DFT results

[HSE06 hybrid DFT] Ge2PdRhY [I-4m2]: DOS near EF (about ±0.2 eV) = 0.448 states/eV per atom
[HSE06 hybrid DFT] L12 Ni3Fe [Pm-3m]: DOS near EF (about ±0.2 eV) = 0.172 states/eV per atom, spin polarisation in the vicinity of the Fermi level = 29.34 %, max. atomic spin moment ms = 3.569 μB; vs expt.: ordered moment = 3.1 μB (single crystal, for Fe, 300 K, atomically ordered, neutron scattering)
[r2SCAN+rVV10] AuLa2Ni2 [Immm]: DOS near EF (about ±0.2 eV) = 0.788 states/eV per atom
[DFT (PBEsol)] N2NbZr [P4/mmm], +3.38% shear strain between [110] and [001]: DOS near EF (about ±0.2 eV) = 0.439 states/eV per atom, Fermi-surface average of vF = 8.406 10⁵ m/s, E(ε) − E(0) = 4.100 meV per atom, shearing stress = 3.741 GPa
[vdW-DF2] CuRh2 [P-3m1], on the lattice of IrRh2: DOS near EF (about ±0.2 eV) = 1.570 states/eV per atom, Fermi-surface average of vF = 3.014 10⁵ m/s
[DFT-LDA] CaGe2Y [Amm2]: DOS near EF (about ±0.2 eV) = 0.580 states/eV per atom, Fermi-surface average of vF = 3.599 10⁵ m/s
[HSEsol] HfZrRu2Sb2 [P-4m2], +1.2% uniaxial strain along [110]: DOS near EF (about ±0.2 eV) = 0.999 states/eV per atom, E(ε) − E(0) = 1.393 meV per atom, σ (uniaxial, tension positive) = 1.925 GPa
[r2SCAN meta-GGA] Cu2In2Sn [P-3m1], on the lattice of Rh2In2Sn: DOS near EF (about ±0.2 eV) = 0.327 states/eV per atom, orientationally averaged unscreened plasma frequency = 7.487 eV, intraband plasma energy for polarisation parallel to the basal plane = 7.656 eV, ħω_p,c = 7.136 eV, directionally averaged resistivity–mean free path product = 9.799 10⁻¹⁶ Ω m², basal-plane ρλ = 9.372 10⁻¹⁶ Ω m²
[HSE12s+SOC] Pd3PtPb4 [Pm]: DOS near EF (about ±0.2 eV) = 0.301 states/eV per atom
[optPBE-vdW] Mo4SnGeC2 [P-6m2]: DOS near EF (about ±0.2 eV) = 0.620 states/eV per atom
[WC] AuNi2Zn [I-4m2]: DOS near EF (about ±0.2 eV) = 1.025 states/eV per atom, Fermi-surface average of vF = 2.453 10⁵ m/s
[AM05] Hf2N4NbTi [P3m1]: DOS near EF (about ±0.2 eV) = 0.387 states/eV per atom